boron nitride (space group P-6m2, #187), (0001) plane strained biaxially by -4.5% by rev-vdW-DF2 → CBM effective mass 0.73 m₀
ZrHfO4 (space group I41/a), on the lattice of ZrGeO4 by SCAN → CBM effective mass 1.06 m₀